Compound & Space group & Case & Functional & Remark & Result & expt. \\
\hline
R-niobium pentoxide (311) surface & - & top layer a half-occupied layer of O, then a half-occupied layer of Nb, a half-occupied layer of O and O, from the bulk band edges & r2SCAN & - & ionization energy 8.71 eV & Nb2O5 (phase not stated): ionisation energy = 7.79 eV \\
monoclinic zirconia & - & Mo interstitial defect, in the growth environment that most promotes this defect & r2SCAN with HSE06 band edges & further charges may be stable & formation energy with Fermi level at valence band top (charge +6) -9.10 eV; formation energy with Fermi level at valence band top (charge +5) -8.40 eV; formation energy with Fermi level at valence band top (charge +4) -6.78 eV; formation energy with Fermi level at valence band top (charge +3) -4.75 eV; formation energy with Fermi level at valence band top (charge +2) -1.98 eV; formation energy with Fermi level at valence band top (charge +1) 1.39 eV & - \\
KSrF₃ & Pmmn & - & r2SCAN & - & calculated least direct gap 6.89 eV & - \\
Pb₀.₆₁₉Ba₀.₃₈₁TiO₃ & P4mm & randomly substituted solid solution & r2SCAN & - & mixing energy 3.9 meV/atom; interaction parameter 0.082 eV per shared site; density 7.05 g/cm³; volume above Vegard's law -1.0 % & - \\